First-principles data

Task: estimate the DFT (PBEsol) result for Al on Hf's site paired with one Hf vacancy in Al3Hf in I4/mmm (D022 structure) (remark: the same calculation in r2SCAN missed its lab check on diffusion in compounds; its lowest form is 2 × Hf vacancy plus Al interstitial).
Answer: migration barrier (in the basal plane) 2.92 eV, activation energy of diffusion, formation plus migration (in the basal plane, stoichiometric crystal at 300 °C) 6.50 eV, migration barrier counted from the lowest metastable state on its path (in the basal plane) 2.61 eV, migration barrier (along c) 4.51 eV, activation energy of diffusion, formation plus migration (along c, stoichiometric crystal at 300 °C) 8.09 eV and migration barrier counted from the lowest metastable state on its path (along c) 4.20 eV

Task: estimate the DFT (PBEsol) result for V$_{\mathrm{Ag}}$-mediated Si$_{\mathrm{Ag}}$ diffusion in silver (path: the lowest for long-range travel).
Answer: migration barrier 0.46 eV

Task: estimate the DFT (r2SCAN) result for the Ti adatom on the mixed Si/Ti-terminated TiSi(010) surface (FeB structure) (ideal cut) (remark: this method missed its lab check on pure metals' adatoms; its lowest form is Ti on Si's site plus Si adatom; uses lower magnetic states in which it wasn't relaxed; this ideal face wouldn't be stable in equilibrium).
Answer: migration barrier (across [001]) 1.56 eV, activation energy of diffusion, formation plus migration (across [001], stoichiometric crystal at 300 °C) 2.55 eV and saddle-point energy relative to the unreconstructed defect (across [001]) 0.94 eV

Q: What does RPBE on r2SCAN geometries give for V$_{\mathrm{Ti}}$-mediated Ru$_{\mathrm{Ti}}$ diffusion in Ti$_2$CN in No. 141 (an ordered alloy) (remark: not checked against measurements; activation energies built on it missed their lab check)?
A: The migration barrier (in all three dimensions) is 3.82 eV and the top of the highest hop in which the guest moves (above the lowest guest-vacancy pair) is 3.90 eV.

Q: What does DFT (PBEsol) give for Al–vacancy pair on the Ru sublattice in ruthenium aluminide in No. 221 (remark: the same calculation in r2SCAN missed its lab check on diffusion in compounds; uses lower magnetic states in which it wasn't relaxed)?
A: The migration barrier is 2.44 eV and the activation energy of diffusion, formation plus migration (stoichiometric crystal at 300 °C) is 5.01 eV.

Q: What does optB86b-vdW on r2SCAN geometries give for Al interstitial migration in TiTaN$_2$ in No. 141 (an ordered alloy) (remark: not checked against measurements)?
A: The migration barrier (along [100]) is 0.87 eV, the migration barrier (in all three dimensions) is 0.93 eV and the solution energy at the highest saddle (against bulk Al) is 8.75 eV.

Q: What does DFT (PBEsol) give for a V$_{\mathrm{Si}}$ center in rhodium silicide in No. 62 (remark: the same calculation in r2SCAN missed its lab check on diffusion in compounds)?
A: The migration barrier (along a) is 1.75 eV, the activation energy of diffusion, formation plus migration (along a, stoichiometric crystal at 300 °C) is 3.97 eV, the migration barrier (along b) is 0.92 eV, the activation energy of diffusion, formation plus migration (along b, stoichiometric crystal at 300 °C) is 3.14 eV, the migration barrier (along c) is 1.75 eV and the activation energy of diffusion, formation plus migration (along c, stoichiometric crystal at 300 °C) is 3.97 eV.

Q: What does hybrid DFT (HSE06) give for V$_{\mathrm{Si}}$-mediated Ga$_{\mathrm{Si}}$ diffusion in 4H-silicon carbide (path: the lowest for long-range travel within one plane, charge -1) (remark: the pair may not be bound; not checked against measurements)?
A: The migration barrier is 5.51 eV.

Task: estimate the DFT (r2SCAN) result for Au migration by the interstitial mechanism in CoSi2 in Fm-3m (remark: not checked against measurements; a lower, disordered structure isn't counted).
Answer: migration barrier (in all three dimensions) 3.16 eV and solution energy at the highest saddle (against bulk Au) 4.64 eV

Task: estimate the optB86b-vdW on r2SCAN geometries result for V$_{\mathrm{Al}}$ migration in scandium trialuminide in No. 221 (self-diffusion) (remark: not checked against measurements; activation energies built on it missed their lab check).
Answer: migration barrier (in all three dimensions) 0.93 eV

Task: estimate the optB86b-vdW on r2SCAN geometries result for Cu migration by the interstitial mechanism in V2AlC in P63/mmc (remark: not checked against measurements).
Answer: migration barrier (within the (001) plane) 0.68 eV, upper bound on the migration barrier (in all three dimensions) 7.03 eV and solution energy at the highest saddle (against bulk Cu) 2.69 eV

Task: estimate the RPBE on r2SCAN geometries result for Zr migration by the vacancy mechanism in Zr in P63/mmc (self-diffusion) (remark: not checked against measurements).
Answer: migration barrier (within the (001) plane) 0.61 eV and upper bound on the migration barrier (in all three dimensions) 0.69 eV

Task: estimate the PBEsol on r2SCAN geometries result for Ru migration by the vacancy mechanism in W in Pm-3n (on W's site, paired with a vacancy of W) (remark: not checked against measurements).
Answer: migration barrier (in all three dimensions) 3.04 eV, top of the highest hop in which the guest moves (above the lowest guest-vacancy pair) 3.04 eV and solute-vacancy binding energy (positive if they attract) 0.16 eV

Q: What does RPBE give for the Si vacancy on the Sc/Si-terminated (010) surface of CrB-type ScSi (ideal cut, lowest-energy termination) (remark: the same calculation in r2SCAN missed its lab check on pure metals' adatoms; uses lower magnetic states in which it wasn't relaxed)?
A: The migration barrier (along [001]) is 2.43 eV, the activation energy of diffusion, formation plus migration (along [001], stoichiometric crystal at 300 °C) is 4.16 eV, the migration barrier (across [001]) is 2.88 eV and the activation energy of diffusion, formation plus migration (across [001], stoichiometric crystal at 300 °C) is 4.61 eV.

Q: What does PBEsol on r2SCAN geometries give for Ag diffusion via vacancies in tungsten disilicide in No. 139 (on Si's site, paired with a vacancy of Si) (remark: not checked against measurements; activation energies built on it missed their lab check)?
A: The migration barrier (within the (001) plane) is 0.62 eV, the upper bound on the migration barrier (in all three dimensions) is 1.77 eV and the top of the highest hop in which the guest moves (above the lowest guest-vacancy pair) is 0.42 eV.

Task: estimate the DFT (PBEsol) result for H interstitial migration in β-silicon nitride in No. 176 (path: the lowest for long-range travel along one line, charge -1) (remark: not checked against measurements).
Answer: migration barrier 0.70 eV, migration volume (positive if pressure raises the barrier) -4.8 Å³, slope of the migration barrier with tensile biaxial strain in the (001) plane 197 meV/%, slope of the migration barrier with tensile strain under uniaxial stress along [100] (minimum over orientations) 14 meV/% and slope of the migration barrier with tensile strain under uniaxial stress along [100] (maximum over orientations) 96 meV/%